DFT results

1. β-NiGa: r2SCAN maximum phonon energy 31 meV
2. β-beryllium oxide, CB electrons: PBEsol on HSE06 bands maximum phonon energy 144 meV